Simulation summary

According to rev-vdW-DF2, CsRbSnBr4Cl2 (space group No. 119) (remark: doubtful: it includes the strain energy of another functional's geometry) has a ΔH_mix relative to CsRbSnBr6 (F-43m) and CsRbSnCl6 (F-43m) of 4.475 meV atom⁻¹.